DFT results

r²SCAN predicts that CaAgGaF6 [P-31c] has a shear modulus of 14.7 GPa, a modulus of elasticity in tension of 40.1 GPa, a ν of 0.36, a calculated density of 4.23 g/cm^3, a K of 37.6 GPa and a universal elastic anisotropy (AU) of 1.6.

HSE predicts that IrPTe [Pmn21] has a computed bandgap of 0.95 eV.

r²SCAN gives tetragonal CuMoPt6 [P4/mmm] a relative change in magnetic moment per unit volumetric strain, (dM/M)/(dV/V) of 4.82 and a K of 263 GPa.

r2SCAN+U predicts that ZnNiPtO4 [Imma] has an electric field gradient Vzz at Zn of -4.22 ×10²¹ V/m², a Zn-site field-gradient asymmetry parameter of 0.56, an absolute value of the nuclear quadrupole coupling constant of zinc of 12.4 MHz, a Zn NQR frequency ν_NQR (highest line) of 3.54 MHz, an electric field gradient Vzz at Ni of 5.56 ×10²¹ V/m² and a Ni-site field-gradient asymmetry parameter of 0.12.

r²SCAN gives Ag13Sb2 [P-1] a N(EF) including spin-orbit coupling of 0.27 per eV per atom.

r²SCAN gives ScFeGa [Amm2] an avg. Bader vol. (Sc) of 11.7 Å^3, an avg. Bader vol. (Fe) of 16.8 Å^3 and an avg. Bader vol. (Ga) of 19.0 Å^3.

r²SCAN gives orthorhombic GePtS [Pca21] a 44 component of the elastic stiffness tensor in Voigt notation of 70.7 GPa, a 55 component of the elastic stiffness tensor in Voigt notation of 69.9 GPa and a 66 component of the elastic stiffness tensor in Voigt notation of 71.6 GPa.

r²SCAN gives tetragonal Al2CaPdPt [P4/nmm] an absolute value of the nuclear quadrupole coupling constant of palladium of 122 MHz and a Pd NQR frequency ν_NQR (highest line) of 36.6 MHz.

r2SCAN+rVV10 gives hexagonal Mo3Se6Te2W [P-6m2] a VB1–VB2 splitting of 0.72 eV.

r2SCAN+rVV10 predicts that monoclinic Mn(C4H4N2)2(SeCN)2 [C2/m] has an effective hole mass for density of states calculations of 9.8 m_e, a valence-band effective DOS at 300 K of 7.7e+20 per cm³ and a spacing between the uppermost valence band and the next one of like spin of 0.15 eV.

r²SCAN predicts that hexagonal GaNZr2 [P63/mmc] has a nearest-neighbour bond length d(Zr–N) of 2.27 Å and a nearest-neighbour bond length d(Zr–Ga) of 2.92 Å.

r2SCAN+rVV10 predicts that monoclinic PuS4ScTl2 [P2/m] has a formation energy per atom of -1.54 eV/atom.

r²SCAN gives hexagonal CaCu3Ga2 [P6/mmm] an interband ε2 at 3 eV of 8.9 and an interband ε2 at 5 eV of 6.7.

HSE gives trigonal Cr2HgO7 [P32] a computed bandgap of 3.20 eV.

r²SCAN gives monoclinic Au6Ga2Zn [C2/m] a mean Bader charge on gold atoms of -0.34 e, a mean Bader charge on zinc atoms of 0.60 e and a mean Bader charge on gallium atoms of 0.72 e.

r2SCAN+rVV10 gives monoclinic La6SnTe5 [C2/m] (remark: metallic, and in good metals electrons carry most of the heat) a bulk modulus divided by modulus of rigidity of 1.99, a speed of longitudinal sound waves of 3.87 km/s, a transverse sound velocity of 2.13 km/s, an average sound velocity of 2.37 km/s, a θ_Debye of 217 K and a minimum lattice contribution to the thermal conductivity of 0.43 W/m-K.